Formula & Functional & Remark & Intrinsic forward barrier from the minimum immediately before the transition state [eV] & Reverse activation energy relative to the adjacent product-side local minimum [eV] \\
\hline
reaction SiH4* + F* → SiH3* + HF* on HfSi(210) & non-spin-polarized r2SCAN+rVV10//rev-vdW-DF2 in VASP & the same calculation in rev-vdW-DF2 missed its lab check; these minima needn't be the lowest & 1.824 & 0.111 \\